Calculated properties

Within r²SCAN, HfZrTi2O8 (Cmm2) (-0.5% uniaxial strain along [100]) is found to have an a-axis lattice constant of 6.640 Å, a lattice parameter b of 6.684 Å, a unit cell dimension c of 6.214 Å, a theoretical density of 5.941 g cm⁻³, a nearest-neighbor distance averaged over all atoms of 1.975 Å and a minimum first-shell distance around Zr of 2.078 Å.
Cs2Mg3N2S (P6/mmm) was studied in PET-OMat-S (machine-learned potential), where its frequency of the lowest Γ-point optical mode (negative values denote imaginary frequencies) equals -101.7 cm-1.
Within GGA-PBE, Tb3FeAlS7 (P63) is found to have a V/N of 20.6 Å^3/atom.
CoPtNi (Imm2) (-0.75% uniaxial deformation along [100]) was studied in GGA-PBEsol, where its longest center-to-vertex distance in the Ni coordination polyhedron equals 2.659 Å and its average lateral strain equals 0.212 %.
Within SevenNet-0 (machine-learned potential), α-quartz GeO2 (P3221) ((0001)-plane biaxial strain: +1%) is found to have an energy difference ΔE with respect to the unstrained lattice of 0.534 meV per atom and a mean in-plane stress σ∥ (positive = tensile) of 0.583 GPa.
Within GGA-PBEsol, MgCdZn4O6 (P3m1) (+1% uniaxial strain along [1-100]) is found to have a V/N of 12.6 Å^3/atom.
Within vdW-DF-cx, an isolated sheet of SnCdTe2 is found to have a hole effective mass (harmonic mean over directions) of 0.909 mₑ.
Sr2BiTaO6 (P4/mmm) was studied in MACE-MPA-0 (machine-learned potential), where its frequency of the lowest Γ-point optical mode (negative values denote imaginary frequencies) equals -214.6 cm-1.